Relaxed structures from a DFT study of Cd on Si's site at the perfect screw dislocation in Si (Fd-3m)

They can include metastable forms and reference structures, such as a clean host or a free molecule. Learned potentials proposed many of the starting structures, and made any amorphous part.

The defect in the dipole's cell (CdSi575, charge -2, net moment 1.1 μB), relaxed in r2SCAN:
576
Lattice="20.3435 -18.8596 1.9249 19.8426 18.8596 -1.9245 0 0 15.3992" pbc="T T T"
Si 28.891 9.815 -0.95
Si 13.285 8.964 -0.692
Si 26.654 9.081 -0.73
Si 13.28 6.609 -0.628
Si 15.506 9.77 -0.552
Si 24.413 13.009 -0.571
Si 17.763 5.875 -0.462
Si 24.435 5.932 -0.53
Si 19.981 6.682 -0.45
Si 19.974 9.039 -0.491
Si 22.195 9.845 -0.532
Si 15.505 12.128 -0.517
Si 22.19 12.203 -0.48
Si 17.723 12.933 -0.441
Si 17.79 3.521 -0.323
Si 17.702 15.288 -0.305
Si 19.913 16.105 -0.286
Si 13.569 -0.454 0.047
Si 15.734 0.362 -0.031
Si 39.046 0.38 0.026
Si 19.848 18.457 -0.033
Si 5.595 0.442 0.083
Si 28.793 0.514 0.329
Si 13.506 -2.813 0.358
Si 26.76 -2.697 0.429
Si 5.485 2.786 0.361
Si 34.519 3.464 0.402
Si 32.3 2.638 0.531
Si 11.32 -3.7 0.645
Si 7.717 3.51 0.608
Si 11.308 -6.02 0.72
Si 7.711 5.886 0.699
Si 29.132 -6.692 0.808
Si 30.015 6.667 0.856
Si 30.023 9.027 0.927
Si 9.057 -6.686 1.047
Si 9.926 6.656 1.044
Si 9.927 9.021 0.959
Si 31.372 -5.989 1.136
Si 31.319 -3.672 1.182
Si 27.743 3.696 1.248
Si 27.76 6.012 1.171
Si 12.163 9.765 1.191
Si 25.546 9.851 1.245
Si 12.202 2.679 1.345
Si 14.41 5.843 1.343
Si 25.545 12.215 1.306
Si 6.765 -2.665 1.38
Si 16.632 6.644 1.438
Si 23.323 6.709 1.407
Si 16.627 9.001 1.39
Si 23.318 9.066 1.376
Si 18.848 9.806 1.434
Si 14.385 12.91 1.398
Si 4.547 -3.487 1.504
Si 25.561 2.8 1.526
Si 14.424 3.485 1.489
Si 21.104 5.903 1.482
Si 18.84 12.161 1.479
Si 21.058 12.968 1.468
Si 33.518 -2.836 1.562
Si 10.283 -0.55 1.603
Si 18.915 2.735 1.635
Si 21.126 3.547 1.614
Si 21.03 15.322 1.611
Si 25.498 0.444 1.838
Si 33.419 -0.486 1.865
Si 23.335 -0.38 1.907
Si 35.659 0.339 1.939
Si 2.196 0.418 1.913
Si 12.403 0.355 1.88
Si 18.988 0.384 1.9
Si 16.781 -0.433 1.951
Si 6.674 -0.34 2.03
Si 19.152 -16.127 2.19
Si 21.363 -15.31 2.207
Si 21.283 -3.538 2.199
Si 16.832 -2.786 2.182
Si 23.495 -2.723 2.236
Si 21.344 -12.955 2.335
Si 19.092 -6.702 2.334
Si 21.31 -5.893 2.34
Si 14.621 -3.591 2.289
Si 35.645 2.691 2.278
Si 4.362 3.579 2.286
Si 16.879 -12.224 2.378
Si 23.562 -12.152 2.406
Si 16.875 -9.864 2.426
Si 23.563 -9.795 2.433
Si 19.097 -9.059 2.38
Si 14.633 -5.945 2.419
Si 27.9 -3.482 2.37
Si 14.656 -13.031 2.472
Si 25.789 -6.635 2.49
Si 10.155 -2.773 2.514
Si 12.414 -9.09 2.626
Si 25.781 -8.989 2.566
Si 12.418 -6.741 2.632
Si 28.011 -5.829 2.644
Si 31.151 3.474 2.577
Si 8.814 2.866 2.654
Si 31.153 5.84 2.706
Si 8.708 0.56 2.931
Si 28.798 0.583 2.877
Si 28.894 9.827 2.905
Si 7.935 -5.867 3.038
Si 11.059 5.851 3.037
Si 32.512 -6.744 3.106
Si 28.89 2.89 3.091
Si 26.663 9.072 3.148
Si 7.946 -3.498 3.158
Cd 30.204 -2.695 3.238
Si 11.062 3.485 3.18
Si 13.285 6.634 3.227
Si 26.663 6.715 3.163
Si 13.279 8.996 3.163
Si 24.439 5.932 3.33
Si 15.506 9.78 3.3
Si 22.192 9.838 3.315
Si 15.502 12.136 3.336
Si 24.41 12.999 3.268
Si 17.757 5.867 3.385
Si 19.976 6.676 3.396
Si 19.971 9.033 3.357
Si 22.188 12.196 3.366
Si 17.72 12.94 3.413
Si 34.709 -3.594 3.463
Si 3.396 -2.717 3.486
Si 15.563 2.695 3.47
Si 17.779 3.511 3.522
Si 24.455 3.579 3.454
Si 17.696 15.297 3.55
Si 36.923 -2.787 3.558
Si 22.246 2.766 3.559
Si 19.907 16.108 3.569
Si 26.759 -0.335 3.705
Si 3.241 -0.377 3.827
Si 36.865 -0.433 3.803
Si 15.606 0.353 3.825
Si 22.294 0.415 3.825
Si 39.074 0.384 3.845
Si 19.829 18.458 3.839
Si 13.38 -0.461 3.927
Si 20.103 -0.403 3.853
Si 5.406 0.439 3.901
Si 32.457 0.355 3.926
Si 22.495 -16.091 4.106
Si 18.022 -15.354 4.147
Si 17.954 -3.571 4.12
Si 20.164 -2.755 4.095
Si 24.663 -3.478 4.22
Si 13.491 -2.805 4.207
Si 5.472 2.798 4.211
Si 18.004 -12.994 4.282
Si 24.692 -12.925 4.333
Si 20.225 -12.183 4.269
Si 20.223 -9.824 4.306
Si 22.446 -9.016 4.344
Si 15.758 -6.728 4.331
Si 22.448 -6.655 4.287
Si 17.976 -5.926 4.252
Si 26.902 -2.667 4.279
Si 34.524 3.5 4.261
Si 13.538 -12.243 4.442
Si 15.758 -9.084 4.366
Si 24.673 -5.842 4.375
Si 30.314 -0.398 4.372
Si 32.311 2.687 4.412
Si 26.916 -12.139 4.501
Si 13.539 -9.889 4.505
Si 26.923 -9.78 4.507
Si 11.259 -3.527 4.46
Si 7.658 3.687 4.492
Si 29.16 -6.633 4.649
Si 11.267 -5.902 4.556
Si 7.673 6.007 4.562
Si 29.15 -9.004 4.743
Si 30.021 6.648 4.697
Si 9.932 9.041 4.802
Si 30.02 9.012 4.77
Si 9.052 -6.669 4.905
Si 9.923 6.68 4.884
Si 31.418 -5.964 5.01
Si 27.803 5.884 5.044
Si 27.811 3.512 5.145
Si 12.165 9.78 5.065
Si 25.532 9.872 5.091
Si 31.566 -3.648 5.18
Si 6.773 -2.697 5.198
Si 12.211 2.648 5.222
Si 14.409 5.83 5.188
Si 16.628 8.998 5.238
Si 23.313 9.067 5.227
Si 25.531 12.226 5.158
Si 4.552 -3.503 5.341
Si 14.431 3.468 5.341
Si 21.097 5.905 5.33
Si 16.631 6.639 5.287
Si 23.314 6.71 5.258
Si 18.85 9.805 5.282
Si 18.846 12.163 5.326
Si 14.387 12.916 5.258
Si 21.065 12.972 5.316
Si 25.579 2.785 5.38
Si 33.699 -2.798 5.451
Si 8.69 0.533 5.452
Si 18.906 2.735 5.479
Si 21.117 3.55 5.459
Si 21.042 15.329 5.457
Si 6.572 -0.372 5.734
Si 33.668 -0.437 5.737
Si 18.967 0.383 5.724
Si 25.69 0.441 5.656
Si 16.778 -0.439 5.752
Si 23.465 -0.374 5.755
Si 2.194 0.416 5.811
Si 35.831 0.373 5.791
Si 12.3 0.323 5.874
Si 19.163 -16.125 6.033
Si 16.826 -2.788 6.02
Si 21.375 -15.313 6.052
Si 14.615 -3.596 6.132
Si 21.295 -3.53 6.05
Si 23.513 -2.718 6.089
Si 35.68 2.713 6.118
Si 4.357 3.576 6.141
Si 21.355 -12.956 6.182
Si 16.886 -12.207 6.231
Si 19.103 -9.048 6.231
Si 19.099 -6.693 6.186
Si 21.319 -5.885 6.19
Si 14.667 -13.006 6.333
Si 23.575 -12.15 6.255
Si 16.882 -9.851 6.277
Si 23.573 -9.793 6.282
Si 25.801 -6.642 6.338
Si 14.632 -5.95 6.259
Si 28.05 -3.485 6.348
Si 12.407 -9.091 6.448
Si 25.801 -9.006 6.41
Si 12.409 -6.733 6.433
Si 8.821 2.756 6.359
Si 28.029 -5.849 6.518
Si 10.161 -2.882 6.505
Si 31.128 3.477 6.452
Si 31.137 5.847 6.566
Si 28.891 9.813 6.748
Si 10.266 -0.575 6.78
Si 30.371 -0.532 6.785
Si 7.918 -5.863 6.896
Si 30.295 -2.858 6.94
Si 11.042 5.848 6.875
Si 32.503 -6.724 6.99
Si 7.913 -3.498 7.036
Si 11.029 3.48 6.999
Si 26.651 6.727 6.966
Si 13.287 8.959 7.004
Si 26.655 9.075 6.971
Si 28.917 2.756 7.094
Si 13.281 6.605 7.071
Si 15.506 9.769 7.149
Si 24.414 13.008 7.128
Si 17.763 5.874 7.237
Si 24.437 5.926 7.17
Si 19.981 6.682 7.249
Si 19.974 9.038 7.208
Si 22.196 9.845 7.167
Si 15.506 12.127 7.183
Si 22.19 12.204 7.22
Si 3.416 -2.719 7.328
Si 15.58 2.7 7.326
Si 24.449 3.57 7.297
Si 17.726 12.932 7.262
Si 34.774 -3.591 7.358
Si 36.964 -2.78 7.446
Si 22.236 2.765 7.4
Si 17.789 3.52 7.375
Si 17.729 15.287 7.414
Si 19.931 16.106 7.425
Si 32.419 0.339 7.628
Si 22.285 0.411 7.627
Si 13.567 -0.455 7.745
Si 3.369 -0.376 7.685
Si 20.079 -0.405 7.678
Si 26.67 -0.368 7.703
Si 36.879 -0.429 7.702
Si 15.733 0.359 7.665
Si 39.067 0.39 7.722
Si 19.854 18.458 7.668
Si 5.594 0.442 7.781
Si 20.154 -2.755 7.936
Si 22.488 -16.09 7.966
Si 18.046 -15.333 7.993
Si 17.943 -3.567 7.966
Si 18.018 -12.98 8.129
Si 20.235 -12.176 8.114
Si 22.445 -6.661 8.137
Si 17.968 -5.922 8.1
Si 24.657 -3.501 8.068
Si 13.502 -2.814 8.056
Si 28.772 0.553 8.062
Si 5.485 2.786 8.059
Si 34.531 3.48 8.103
Si 24.691 -12.928 8.192
Si 20.229 -9.821 8.153
Si 15.753 -9.082 8.217
Si 22.45 -9.017 8.191
Si 15.748 -6.726 8.182
Si 24.668 -5.859 8.222
Si 26.885 -2.697 8.185
Si 32.314 2.664 8.238
Si 13.526 -12.229 8.296
Si 11.317 -3.702 8.343
Si 7.717 3.509 8.306
Si 26.907 -12.127 8.398
Si 13.525 -9.866 8.353
Si 26.915 -9.775 8.385
Si 11.307 -6.021 8.418
Si 7.711 5.884 8.397
Si 29.153 -6.663 8.514
Si 29.15 -9.027 8.603
Si 30.015 6.669 8.555
Si 30.022 9.028 8.626
Si 9.055 -6.687 8.746
Si 9.927 6.651 8.741
Si 9.927 9.015 8.655
Si 31.367 -5.894 8.872
Si 27.761 6.007 8.879
Si 12.164 9.756 8.882
Si 25.547 9.85 8.944
Si 31.358 -3.517 8.98
Si 12.201 2.677 9.041
Si 27.75 3.688 8.957
Si 14.412 5.832 9.037
Si 25.546 12.214 9.005
Si 6.764 -2.665 9.079
Si 16.632 6.642 9.137
Si 23.322 6.708 9.105
Si 16.628 8.999 9.09
Si 23.319 9.065 9.075
Si 18.849 9.804 9.134
Si 14.382 12.909 9.097
Si 4.546 -3.488 9.204
Si 25.564 2.794 9.229
Si 14.425 3.477 9.186
Si 21.103 5.903 9.181
Si 18.841 12.159 9.18
Si 21.058 12.968 9.169
Si 33.593 -2.802 9.252
Si 10.282 -0.552 9.302
Si 18.912 2.734 9.333
Si 21.124 3.547 9.311
Si 21.039 15.322 9.32
Si 25.497 0.433 9.536
Si 33.494 -0.458 9.557
Si 16.778 -0.434 9.649
Si 23.331 -0.381 9.609
Si 2.2 0.418 9.614
Si 12.402 0.353 9.579
Si 18.985 0.384 9.597
Si 35.712 0.361 9.636
Si 6.672 -0.34 9.73
Si 19.161 -16.118 9.889
Si 21.371 -15.303 9.907
Si 21.28 -3.54 9.891
Si 16.825 -2.786 9.876
Si 23.492 -2.725 9.927
Si 21.35 -12.948 10.034
Si 19.091 -6.701 10.032
Si 21.309 -5.894 10.036
Si 14.615 -3.591 9.986
Si 35.658 2.706 9.978
Si 4.361 3.575 9.986
Si 16.885 -12.216 10.078
Si 23.568 -12.146 10.105
Si 16.878 -9.859 10.125
Si 23.569 -9.789 10.133
Si 19.1 -9.056 10.078
Si 14.632 -5.946 10.118
Si 14.662 -13.019 10.173
Si 25.794 -6.626 10.195
Si 28.043 -3.49 10.243
Si 10.154 -2.774 10.213
Si 12.413 -9.09 10.326
Si 25.789 -8.982 10.266
Si 12.417 -6.742 10.331
Si 31.153 3.485 10.277
Si 28.031 -5.859 10.377
Si 8.813 2.863 10.353
Si 31.151 5.849 10.408
Si 8.707 0.557 10.631
Si 28.785 0.572 10.552
Si 28.894 9.828 10.605
Si 7.935 -5.867 10.737
Si 11.059 5.844 10.734
Si 32.51 -6.753 10.793
Si 28.901 2.879 10.807
Si 13.285 8.974 10.847
Si 26.663 9.074 10.85
Si 7.946 -3.498 10.857
Si 30.249 -2.768 10.915
Si 11.062 3.48 10.878
Si 13.288 6.618 10.919
Si 26.662 6.717 10.865
Si 24.437 5.934 11.028
Si 15.505 9.776 10.999
Si 22.193 9.838 11.014
Si 15.498 12.134 11.035
Si 24.41 13 10.967
Si 17.756 5.866 11.084
Si 19.976 6.676 11.095
Si 19.972 9.032 11.056
Si 22.189 12.195 11.066
Si 17.717 12.938 11.112
Si 34.714 -3.595 11.169
Si 3.402 -2.717 11.19
Si 15.562 2.694 11.17
Si 17.778 3.51 11.221
Si 24.452 3.58 11.151
Si 36.928 -2.788 11.267
Si 22.241 2.769 11.257
Si 17.69 15.294 11.257
Si 19.903 16.106 11.274
Si 26.749 -0.336 11.419
Si 3.24 -0.378 11.53
Si 20.096 -0.403 11.55
Si 36.88 -0.434 11.508
Si 15.605 0.352 11.525
Si 22.286 0.418 11.522
Si 39.084 0.383 11.55
Si 19.826 18.455 11.547
Si 13.379 -0.461 11.626
Si 5.405 0.436 11.603
Si 32.493 0.352 11.591
Si 22.495 -16.093 11.806
Si 18.033 -15.344 11.848
Si 17.942 -3.572 11.813
Si 20.148 -2.756 11.78
Si 17.973 -5.926 11.95
Si 24.627 -3.489 11.914
Si 13.49 -2.805 11.907
Si 30.37 -0.555 11.858
Si 5.47 2.794 11.912
Si 18.008 -12.988 11.982
Si 24.688 -12.932 12.033
Si 20.228 -12.181 11.969
Si 20.222 -9.824 12.006
Si 22.444 -9.019 12.043
Si 15.755 -6.729 12.03
Si 22.437 -6.66 11.986
Si 26.847 -2.671 12.019
Si 34.517 3.485 11.964
Si 13.539 -12.241 12.143
Si 15.758 -9.085 12.066
Si 24.658 -5.852 12.075
Si 32.295 2.678 12.111
Si 26.91 -12.152 12.2
Si 13.538 -9.888 12.205
Si 26.911 -9.797 12.208
Si 11.259 -3.527 12.16
Si 7.656 3.68 12.192
Si 11.267 -5.902 12.256
Si 7.668 5.999 12.262
Si 29.145 -6.689 12.367
Si 30.018 6.652 12.399
Si 29.141 -9.047 12.45
Si 9.928 9.016 12.507
Si 30.02 9.015 12.471
Si 9.052 -6.668 12.605
Si 9.921 6.66 12.586
Si 31.399 -6.031 12.702
Si 27.801 5.888 12.746
Si 12.168 9.739 12.745
Si 31.404 -3.71 12.767
Si 25.53 9.877 12.791
Si 6.777 -2.697 12.9
Si 12.212 2.648 12.922
Si 27.81 3.513 12.851
Si 14.408 5.829 12.889
Si 16.627 8.997 12.937
Si 23.313 9.068 12.926
Si 25.531 12.228 12.857
Si 4.557 -3.503 13.043
Si 14.432 3.467 13.042
Si 21.096 5.907 13.03
Si 16.631 6.638 12.987
Si 23.313 6.712 12.956
Si 18.85 9.804 12.981
Si 18.845 12.162 13.025
Si 14.377 12.907 12.957
Si 21.065 12.971 13.016
Si 33.588 -2.821 13.097
Si 25.573 2.794 13.078
Si 8.691 0.533 13.153
Si 18.904 2.735 13.179
Si 21.115 3.552 13.159
Si 21.042 15.328 13.157
Si 33.654 -0.463 13.423
Si 6.573 -0.373 13.435
Si 18.965 0.384 13.424
Si 25.675 0.453 13.36
Si 16.776 -0.438 13.453
Si 23.451 -0.369 13.451
Si 2.191 0.412 13.515
Si 35.82 0.355 13.488
Si 12.301 0.323 13.574
Si 19.165 -16.126 13.735
Si 21.259 -3.534 13.735
Si 16.826 -2.788 13.721
Si 21.376 -15.316 13.753
Si 14.616 -3.596 13.833
Si 23.461 -2.716 13.766
Si 35.671 2.697 13.82
Si 4.354 3.571 13.842
Si 21.352 -12.96 13.882
Si 16.882 -12.215 13.931
Si 19.098 -9.054 13.931
Si 19.09 -6.698 13.885
Si 21.308 -5.89 13.888
Si 14.66 -13.017 14.033
Si 23.571 -12.157 13.955
Si 16.877 -9.858 13.977
Si 23.564 -9.802 13.982
Si 25.779 -6.659 14.037
Si 14.633 -5.95 13.96
Si 12.407 -9.09 14.149
Si 25.79 -9.021 14.11
Si 12.41 -6.733 14.134
Si 27.986 -3.507 14.052
Si 8.821 2.755 14.061
Si 28.003 -5.875 14.217
Si 10.164 -2.881 14.206
Si 31.119 3.475 14.153
Si 31.134 5.845 14.265
Si 30.353 -0.604 14.385
Si 10.268 -0.575 14.481
Si 7.919 -5.862 14.597
Si 30.238 -2.921 14.6
Si 11.042 5.846 14.58
Si 32.516 -6.781 14.668
Si 7.917 -3.498 14.737
Si 11.03 3.478 14.702
Si 26.649 6.736 14.663
Si 28.912 2.74 14.796
Si 34.686 -3.597 15.035
Si 3.416 -2.719 15.028
Si 15.58 2.703 15.028
Si 24.446 3.578 14.997
Si 36.904 -2.789 15.127
Si 22.235 2.769 15.098
Si 32.381 0.304 15.297
Si 22.282 0.416 15.329
Si 3.37 -0.376 15.386
Si 20.077 -0.403 15.378
Si 26.658 -0.356 15.398
Si 36.851 -0.44 15.409
Si 20.154 -2.754 15.639
Si 22.486 -16.094 15.668
Si 18.038 -15.343 15.693
Si 17.943 -3.567 15.668
Si 24.572 -3.514 15.731
Si 18.011 -12.989 15.829
Si 20.229 -12.183 15.815
Si 22.432 -6.67 15.835
Si 17.967 -5.923 15.802
Si 24.686 -12.935 15.893
Si 20.221 -9.829 15.854
Si 15.752 -9.084 15.917
Si 22.44 -9.025 15.891
Si 15.748 -6.727 15.883
Si 24.651 -5.869 15.919
Si 13.523 -12.234 15.996
Si 26.901 -12.137 16.098
Si 13.524 -9.869 16.053
Si 26.903 -9.79 16.086
Si 29.138 -9.049 16.301
